{"formula": "hafnium ruthenium germanide (Hf2RuGe2)", "sg": "P4/mbm", "case": "(1 0 0) face, 9.6 Å film", "xc": "GGA-PBEsol", "E_surf [J/m²]": 2.1}
{"formula": "Hf2ZrIn3", "sg": "Cmmm", "case": "(010) surface, 13.1 Å film", "xc": "optB88-vdW", "remark": "doubtful: it includes the strain energy of another functional's geometry", "E_surf [J/m²]": 1.4}
{"formula": "OsSi2 (osmium disilicide)", "sg": "Cmce", "case": "(0 0 1) face, 10.3 Å film", "xc": "r2SCAN+rVV10", "E_surf [J/m²]": 2.5}
{"formula": "gallium aluminum nitride (GaAl2N3)", "sg": "P31m", "case": "(10-10) face, 4.7 Å film", "xc": "SevenNet-l3i5 (machine-learned potential)", "E_surf [J/m²]": 2.0}
{"formula": "gold gallium sulfide (AuGaS2)", "sg": "Cc", "case": "(0 1 0) face, 4.2 Å film", "xc": "HISS", "remark": "doubtful: it includes the strain energy of another functional's geometry", "E_surf [J/m²]": 0.0}
{"formula": "In2Ag2GeO6 (1 1 0)", "sg": "C2/m", "case": "9.4 Å film", "xc": "SevenNet-0 (machine-learned potential)", "E_surf [J/m²]": 0.8}
{"formula": "VNbCSn (11-20)", "sg": "P-6m2", "case": "4.7 Å film", "xc": "SevenNet-l3i5 (machine-learned potential)", "E_surf [J/m²]": 1.9}
{"formula": "zinc vanadium oxide (ZnVO3)", "sg": "Pnma", "case": "(0 0 1) face, 5.0 Å film", "xc": "HSE06 hybrid DFT", "remark": "doubtful: it includes the strain energy of another functional's geometry", "E_surf [J/m²]": 0.9}
{"formula": "AgInTe2 (silver indium telluride)", "sg": "P3m1", "case": "(11-20) face, 9.1 Å film", "xc": "DFT-LDA", "remark": "doubtful: it includes the strain energy of another functional's geometry", "E_surf [J/m²]": 0.3}
{"formula": "tantalum molybdenum vanadium carbide (Ta4MoVC6)", "sg": "C2/m", "case": "(1 1 0) face, 8.8 Å film", "xc": "DFT-LDA", "remark": "doubtful: it includes the strain energy of another functional's geometry", "E_surf [J/m²]": 2.9}
{"formula": "intermetallic Ta4Nb5 (1 0 0)", "sg": "I4/mmm", "case": "19.7 Å film", "xc": "SOGGA", "remark": "doubtful: it includes the strain energy of another functional's geometry", "E_surf [J/m²]": 2.8}
{"formula": "Ga2CuAsSe2 (0 1 0)", "sg": "Cmc21", "case": "10.3 Å film", "xc": "PBEsol+D3", "remark": "doubtful: it includes the strain energy of another functional's geometry", "E_surf [J/m²]": 0.6}
{"formula": "strontium gold nitride (Sr2AuN)", "sg": "R-3m", "case": "(11-20) face, 7.6 Å film", "xc": "PET-OMAD-S (machine-learned potential)", "E_surf [J/m²]": 0.7}
{"formula": "mercury bismuth arsenide (HgBiAs)", "sg": "P3m1", "case": "(11-20) face, 4.1 Å film", "xc": "DFT-LDA", "remark": "doubtful: it includes the strain energy of another functional's geometry", "E_surf [J/m²]": 0.3}
{"formula": "rubidium silver cobalt chloride (Rb2AgCoCl6)", "sg": "P-3m1", "case": "(10-10) face, 17.8 Å film", "xc": "PBEsol+U", "remark": "doubtful: it includes the strain energy of another functional's geometry", "E_surf [J/m²]": 0.1}
{"formula": "intermetallic Sr2PdAuIn4 (0 1 0)", "sg": "Amm2", "case": "4.6 Å film", "xc": "r2SCAN meta-GGA", "E_surf [J/m²]": 0.9}